Simulation summary

Formula; System; Functional; Remark; Result
uncovered (111) face of gold; "Cl atom (in ClMoO2; bonded to Mo) of the adsorbed product of the step MoO2Cl2 → MoO2Cl* + Cl*, coverage 0.86 × 10¹⁴ cm⁻²"; r2SCAN on r2SCAN+rVV10 geometries; "the real surface's full reconstruction is left out; the product may have lower forms"; "Cl Bader charge (ground state) -0.48 e; Cl Bader charge (core-hole state, incl. hole charge) 0.06 e; adsorbate Bader electron gain in the core-hole state (overstates charge transfer) 0.72"
a-InGaO (In:Ga = 1:5); O atom (bonded to 1 In and 2 Ga at 1.85 to 2.05 Å), quenched structure 8, no defects; r2SCAN with semicore states; "such values missed their lab check; a learned potential made the glass"; ¹⁷O QCC (C_Q) 5.04 MHz
Ge_W substitutional defect in amorphous W4N; mean value over the sites sampled; PBEsol on r2SCAN geometries; "not checked against measurements; a learned potential made the glass"; substitution energy with bulk Ge and bulk W as reference states -0.02 eV
aqueous [Zr(C4H4O6)(OH)(H2O)4]⁺; "distorted pentagonal bipyramidal, singlet, ligand bound by 1 alcohol O and 1 carboxyl O, protonated at alcohol O and carboxyl O; ligand, in any protonation state: L-tartrate"; ωB97M-V/SMD//B3LYP-D4 with no outer waters; -; "partial charge on Zr from IAO population analysis 1.76 e; q(L-tart), IAO -1.05 e; mean IAO partial charge on the H₂O ligands 0.17 e; net IAO charge on coordinated hydroxide -0.39 e; charge of the most positive hydrogen atom in the intrinsic atomic orbital basis 0.442 e"